{"compound": "NTi", "space_group": "Fm-3m", "system": "freestanding [110]-oriented nanowire, 0.98 nm in diameter,, 24-atom Ti12N12 repeat unit", "method": "r²SCAN", "remark": "this method missed its lab check on elements' work functions; magnetic here, unlike the bulk, perhaps spuriously", "work function [eV]": 4.17}
{"compound": "CH3C adsorbed on Ir(111)", "system": "cell cross-section 1.03 nm^2", "method": "rev-vdW-DF2", "remark": "a forced packing, past saturation", "work function (10.7 per nm²) [eV]": 3.07, "mean Bader charge per adsorbate (10.7 per nm²) [e]": -0.28, "work function (11.6 per nm²) [eV]": 2.93, "mean Bader charge per adsorbate (11.6 per nm²) [e]": -0.29}
{"compound": "Pt(111) + 11.2 H/nm² (adsorbed on the bare surface)", "system": "0.80 nm^2 surface supercell", "method": "r2SCAN+rVV10", "remark": "r2SCAN+rVV10's magnetism here may be an artefact; this method missed its lab check on level shifts", "work function [eV]": 5.37, "change in work function from the unmodified surface [eV]": -0.43}
{"compound": "Rh", "space_group": "Fm-3m", "system": "unsupported (110) film with a thickness of 0.67 nm, made, 5 atomic layers thick, top surface covered by an ordered nitrogen overlayer at 9.8 atoms nm⁻²", "method": "RPBE on rescaled r2SCAN geometries", "remark": "this method missed its lab check on elements' work functions", "work function (mean of the top and bottom faces) [eV]": 4.49}
{"compound": "Nb", "space_group": "Im-3m", "system": "freestanding [111]-oriented nanowire, 0.49 nm in diameter,, 3-atom repeat unit", "method": "PBEsol on rescaled r2SCAN geometries", "remark": "this method missed its lab check on elements' work functions", "work function [eV]": 3.96}
{"compound": "CN adsorbed on Si-terminated tetragonal WSi2(112)", "system": "cell cross-section 1.24 nm^2", "method": "rev-vdW-DF2", "remark": "the surface itself rearranges; may be far too high, as forms that rebuild the surface were set aside", "work function (11.3 per nm²) [eV]": 7.73, "mean Bader charge per adsorbate (11.3 per nm²) [e]": -1.42, "work function (12.9 per nm²) [eV]": 8.12, "mean Bader charge per adsorbate (12.9 per nm²) [e]": -1.28}
{"compound": "overlayer of I atoms on ε-TaN(10-11) (N termination)", "system": "cell cross-section 1.12 nm^2", "method": "rev-vdW-DF2", "work function (3.6 per nm²) [eV]": 4.33, "mean Bader charge per adsorbate (3.6 per nm²) [e]": -0.47, "work function (4.5 per nm²) [eV]": 4.66, "mean Bader charge per adsorbate (4.5 per nm²) [e]": -0.44, "work function (5.4 per nm²) [eV]": 4.75, "mean Bader charge per adsorbate (5.4 per nm²) [e]": -0.43}
{"compound": "an adlayer of atomic N on Si-terminated NiSi2(111)", "system": "1.15 nm² cell", "method": "rev-vdW-DF2", "work function (0.9 per nm²) [eV]": 4.94, "mean Bader charge per adsorbate (0.9 per nm²) [e]": -1.83}